Crystal  Space group  Case  Method  Remark  Defect formation energy [eV]
FeB-type zirconium monosilicide  -  neutral interstitial O, 32-atom simulation cell, Si-rich chemical potentials  GGA-PBE  doubtful: it includes the strain energy of another functional's geometry  -1.54
LiPdGa2 intermetallic  Fm-3m, No. 225  neutral Pd vacancy, vs. pure elements, 32 atoms/cell  GGA-PBEsol  -  2.34
Cu5AuSn2 intermetallic  Amm2, No. 38  neutral Au vacancy, vs. pure elements, 32 atoms/cell  GGA-PBE  -  0.40
ZrTaNb2N4  P-6m2  neutral Zr vacancy, 32-atom cell, from the pure elements  r²SCAN  -  1.87
Ta2O5 (tantalum(V) oxide)  Pbam, No. 55  neutral O vacancy (site 3 of 3), 28-atom simulation cell, O-rich chemical potentials  GGA-PBE  -  6.15
LiMg  Amm2  neutral Li vacancy, under -1.5% of biaxial strain in the (10-10) plane, 32-atom cell, Li-rich  PBE+D3(BJ)  doubtful: it includes the strain energy of another functional's geometry  1.04
WNbSSe3  P3m1, No. 156  neutral Nb vacancy, vs. pure elements, 24 atoms/cell  PBE+D3(BJ)  -  4.83
L12 CoNi3  Pm-3m  neutral Ni vacancy, 32-atom cell, Ni-rich  GGA-PBEsol  -  1.83
Sb4Se3Te3  Pm  neutral Se vacancy (site 5 of 6), 40-atom cell, from the pure elements  r2SCAN+rVV10  doubtful: it includes the strain energy of another functional's geometry  1.57
WNbS2Se2  P-6m2, No. 187  neutral W vacancy, vs. pure elements, 24 atoms/cell  PBE+D3(BJ)  -  6.06
Ga4TeSeS2  P3m1, No. 156  neutral Ga vacancy (site 2 of 4), vs. pure elements, 32 atoms/cell  optB88-vdW  doubtful: it includes the strain energy of another functional's geometry  2.62
ordered Ge0.25Si0.75  C2, No. 5  neutral Si-on-Ge antisite defect, 24-atom simulation cell, Si-rich chemical potentials  LDA  doubtful: it includes the strain energy of another functional's geometry  0.51
CdScInO4 (cadmium scandium indium oxide)  R3m, No. 160  neutral Sc self-interstitial, vs. pure elements, 28 atoms/cell  GGA-PBE  -  -1.53
willemite-II trisilicon tetranitride  I-43d, No. 220  neutral interstitial O, 28-atom simulation cell, N-rich chemical potentials  GGA-PBEsol  -  1.88
WMo3N4  P-6m2  neutral N vacancy (next to 6 Mo), 32-atom cell, from the pure elements  vdW-DF  doubtful: it includes the strain energy of another functional's geometry  1.40
Mn6FeCu  Pm-3  neutral Fe-on-Cu antisite, 32-atom cell, from the pure elements  GGA-PBE  doubtful  -0.48